rock-salt BaSe was studied in PBEsol, where its static dielectric constant equals 14. Measurements on it find a static permittivity of 10.7.